Within RPBE, a vacancy on the platinum sublattice in tetragonal Pt₂Si (I4/mmm, No. 139) (remark: the same calculation in r2SCAN missed its lab check on diffusion in compounds) is found to have an effective defect formation energy in the stoichiometric compound at 300 °C of 1.05 eV.
Within RPBE, Pd-Al divacancy in Pd2Al3 (P-3m1) (remark: the same calculation in r2SCAN missed its lab check on diffusion in compounds) is found to have an effective defect formation energy in the stoichiometric compound at 300 °C of 2.44 eV.
Zr(ads) on the CrB-type ZrSi(010) surface (Si termination) (ideal cut, lowest-energy termination) was studied in GGA-PBEsol (remark: not checked against measurements; uses lower magnetic states in which it wasn't relaxed), where its effective formation energy E_f,eff at T = 300 °C, referenced to the stoichiometric bulk equals 2.83 eV.
Within r²SCAN, a rhenium interstitial in tetragonal Re₂Al (I4/mmm, No. 139) (remark: not checked against measurements) is found to have an effective defect formation energy in the stoichiometric compound at 300 °C of 8.19 eV.
Within r²SCAN, the Al adatom on Al-terminated C2/m CuAl(11-1) (top atoms shifted to the lowest form found in the cut's own cell, cell with β = 125°) (remark: not checked against measurements; its lowest form is Al vacancy plus 2 × Al adatom; a lower form of the defect may exist; this form of the face wouldn't be stable in equilibrium) is found to have an effective formation energy E_f,eff at T = 300 °C, referenced to the stoichiometric bulk of -0.20 eV.
Interstitial Nb in NbSi2 (P6222) was studied in r²SCAN (remark: not checked against measurements), where its effective defect formation energy in the stoichiometric compound at 300 °C equals 5.87 eV.
A vacancy on the aluminum sublattice in cubic Al₃Zr (Pm-3m, No. 221) was studied in r²SCAN (remark: this method missed its lab check on diffusion in compounds), where its effective defect formation energy in the stoichiometric compound at 300 °C equals 0.66 eV.
Within RPBE, the Mo atom adsorbed on Al-terminated Al₈Mo₃(100) (C2/m phase) (ideal cut, lowest-energy termination, cell with β = 101°) (remark: not checked against measurements; its lowest form is Mo on Al's site plus Al adatom; uses lower magnetic states in which it wasn't relaxed) is found to have an effective formation energy E_f,eff at T = 300 °C, referenced to the stoichiometric bulk of 1.01 eV.
Within r²SCAN, Al on Rh's site paired with one Rh vacancy in RhAl (Pm-3m) (remark: this method missed its lab check on diffusion in compounds) is found to have an effective defect formation energy in the stoichiometric compound at 300 °C of 3.71 eV.
the Si vacancy on Si-terminated W5Si3-type W5Si3(101) (top atoms shifted to the lowest form found in the cut's own cell) was studied in GGA-PBEsol (remark: not checked against measurements; a lower form of the defect may exist), where its effective formation energy E_f,eff at T = 300 °C, referenced to the stoichiometric bulk equals 0.59 eV.
Within GGA-PBEsol, the Si vacancy on Mo/Si-terminated A15 Mo3Si(100) (ideal cut, lowest-energy termination) (remark: not checked against measurements) is found to have an effective formation energy E_f,eff at T = 300 °C, referenced to the stoichiometric bulk of 2.94 eV.
A rhodium interstitial in orthorhombic RhSi (Pnma, No. 62) was studied in GGA-PBEsol (remark: not checked against measurements), where its effective defect formation energy in the stoichiometric compound at 300 °C equals 3.10 eV.
V_ZrV_Al in cubic Zr₃Al (Pm-3m, No. 221) was studied in GGA-PBEsol (remark: the same calculation in r2SCAN missed its lab check on diffusion in compounds), where its effective defect formation energy in the stoichiometric compound at 300 °C equals 4.25 eV.
Within GGA-PBEsol, the Os vacancy on Os/Si-terminated CsCl-type OsSi(110) (ideal cut) (remark: not checked against measurements; this ideal face wouldn't be stable in equilibrium) is found to have an effective formation energy E_f,eff at T = 300 °C, referenced to the stoichiometric bulk of 0.29 eV.
the Al adatom on Al/Cu-terminated D513 Cu2Al3(10-10) (ideal cut, lowest-energy termination) was studied in RPBE (remark: not checked against measurements; this ideal face wouldn't be stable in equilibrium), where its effective formation energy E_f,eff at T = 300 °C, referenced to the stoichiometric bulk equals -0.03 eV.
the titanium adatom on the silicon-terminated (111) face of C54-type TiSi₂ (top atoms shifted to the lowest form found in the cut's own cell, with a the shortest axis and c the longest) was studied in RPBE (remark: not checked against measurements), where its effective formation energy E_f,eff at T = 300 °C, referenced to the stoichiometric bulk equals 0.72 eV.
A hafnium interstitial in tetragonal Hf₂Si (I4/mcm, No. 140) was studied in RPBE (remark: not checked against measurements), where its effective defect formation energy in the stoichiometric compound at 300 °C equals 7.15 eV.
Within r²SCAN, Si_ad on Ni/Si-terminated NiSi(010) (MnP prototype) (ideal cut) (remark: not checked against measurements; its lowest form is Si on Ni's site plus Ni adatom; this ideal face wouldn't be stable in equilibrium) is found to have an effective formation energy E_f,eff at T = 300 °C, referenced to the stoichiometric bulk of -0.19 eV.
Within RPBE, a vacancy on the titanium sublattice in hexagonal Ti₅Si₃ (P6₃/mcm, No. 193) (remark: the same calculation in r2SCAN missed its lab check on diffusion in compounds) is found to have an effective defect formation energy in the stoichiometric compound at 300 °C of 2.51 eV.
Within r²SCAN, complex of one Hf atom on an Si site and one Si vacancy in orthorhombic HfSi₂ (Cmcm, No. 63) (remark: this method missed its lab check on diffusion in compounds) is found to have an effective defect formation energy in the stoichiometric compound at 300 °C of 4.07 eV.
the Al vacancy on Al/Mo-terminated A15 Mo3Al(100) (ideal cut, lowest-energy termination) was studied in RPBE (remark: not checked against measurements; this ideal face wouldn't be stable in equilibrium), where its effective formation energy E_f,eff at T = 300 °C, referenced to the stoichiometric bulk equals 2.17 eV.
Within r²SCAN, V_NiV_Si in cubic NiSi₂ (Fm-3m, No. 225) (remark: this method missed its lab check on diffusion in compounds; which defect holds an off-stoichiometry is unsure) is found to have an effective defect formation energy in the stoichiometric compound at 300 °C of 1.14 eV.
the Al vacancy on Al-terminated D022 Al3Nb(110) (ideal cut, lowest-energy termination) was studied in r²SCAN (remark: not checked against measurements), where its effective formation energy E_f,eff at T = 300 °C, referenced to the stoichiometric bulk equals 1.44 eV.
V_Si on the Si-terminated (112) surface of ThSi₂-type LaSi₂ (ideal cut, lowest-energy termination) was studied in RPBE (remark: not checked against measurements; this ideal face wouldn't be stable in equilibrium), where its effective formation energy E_f,eff at T = 300 °C, referenced to the stoichiometric bulk equals 0.86 eV.